Simulation summary

formula  symmetry  case  functional  result
BaEu4La  #123  -  hybrid DFT (HSE06)  magnetic moment 5.08 μ_B/atom
Na2ZnSiTe4  #82  -  DFT (r2SCAN)  conduction-band effective mass 1.31 m_0
Cu4Sn  #87  -0.8% equibiaxial strain in (001)  DFT (r2SCAN)  electronic DOS in a window of about ±0.2 eV centered on the Fermi energy 0.247 states/eV per atom; strain energy Es 0.537 meV/atom; direction-averaged in-plane stress σip (positive for tension) -1.048 GPa
HfNiP  #187  -1.2% equibiaxial strain in (0001)  r²SCAN+SOC  mean atomic volume 14.1 Å^3/atom
GaAl3N2As2  P3m1  -  DFT-PBEsol  electronic DOS in a window of about ±0.2 eV centered on the Fermi energy 0.106 states/eV per atom
BeHg4S4Se  #160  -  DFT-PBEsol  formation energy -0.27 eV atom⁻¹
TiAg2  #191  -  EAM (force field)  lowest zone-center optical phonon frequency (negative if imaginary) -31.31 cm^-1
Ti2MoAl3  #65  -  N12  mean atomic volume 15.4 Å^3/atom